Calculated properties

compound, case, theory, remark, result
the transition state of the gas-phase ligand exchange RhF6 + SiH2I2 → RhF5I + SiH2FI, "quartet path, step 2 of 2", ωB97X-D3(BJ), -, Rh-F bond length (bond that breaks during the reaction) 2.54 Å; MBO(Rh–F) for the bond broken during the reaction 0.14; Si-I bond length (bond that breaks during the reaction) 4.77 Å; MBO(Si–I) for the bond broken during the reaction 0.00; Rh-I bond distance (bond that forms during the reaction) 3.39 Å; Mayer bond order (MBO) of the Rh–I bond created during the reaction 0.23
"H-containing amorphous SiBCN (8 at.% H, simulated as Si₂₈B₂₄N₅₄C₈H₁₀)", "reaction B-N + CH3OH → B-OCH3 + H-N of one molecule with one B-N bond, for one 1.43 Å bond taken as typical, between an attacked B with 2 N and 1 C nearest neighbours and a leaving N with 2 B and 1 Si at 107° and 120° to the bond", r²SCAN+rVV10, "barely checked against measurements; the glass is a bond-switching model; other bonds change too; this glass's gap and easiest reactions may be those of defects; probably about 0.2 eV too low, to judge by coupled cluster on molecules; the highest of 2 saddles; the H passes by way of another atom; the attacked bond doesn't fully break", transition-state energy relative to the gas-phase molecule and pristine glass 0.84 eV; Ea (from the molecule's lowest state next to the bond) 1.80 eV
tetragonal (P42/nmc) Hf0.25Zr0.75O2 with Y on 6.25% of the cation sites and compensating vacancies on 1.56% of the O sites, "stress-free, one quasi-random Zr23Hf7Y2O63 cell", r²SCAN+rVV10, -, mean atomic charge of Y from Bader analysis 2.26 e; mean atomic charge of Zr from Bader analysis 2.69 e; mean atomic charge of Hf from Bader analysis 2.73 e; mean atomic charge of O from Bader analysis -1.36 e
"F-covered monoclinic HfO₂(-111), 18.3 F atoms/nm²", "top Hf atom (originally bonded to 6 F; already out on the surface, 6.3 Å from its lattice site) carrying 2 py (py = pyridine), for a reconstructed variant of the surface, lateral cell area 1.31 nm²", r²SCAN+rVV10, "crowded by its periodic images; the surface has many rebuilt forms, and lower ones may exist; the surface is metastable, as it has a lower form", atomic charge of Hf from Bader analysis 2.81 e; net Bader charge of all ligands 0.33 e; distance the Hf atom is displaced outwards -0.19 Å; smallest bond length linking the hafnium atom to the surface 2.11 Å; number of surface atoms still bonded to the Hf atom 3